Computed values

When the (0 0 1) facet of orthorhombic AlSn₄ intermetallic [Ccce] (9.9 Å slab) is calculated with r2SCAN meta-GGA (remark: doubtful: it includes the strain energy of another functional's geometry), the specific surface energy is 0.38 J m-2.

When trigonal ordered Cd₀.₇₅Hg₀.₂₅S₀.₅Te₀.₅ (112̄0) [P3m1] (8.7 Å slab) is calculated with r2SCAN+D3(BJ) (remark: doubtful: it includes the strain energy of another functional's geometry), the specific surface energy is 0.30 J m-2.

We ran r2SCAN+rVV10 on trigonal Mg₆Ir₂Ag intermetallic [P3̄m1] (remark: doubtful: it includes the strain energy of another functional's geometry) and found that its formation enthalpy is -0.28 eV atom⁻¹.

We ran optPBE-vdW on TlHF2 [C2/m] (remark: doubtful) and found that its hole effective mass (harmonic mean over directions) is 3.148 m_0.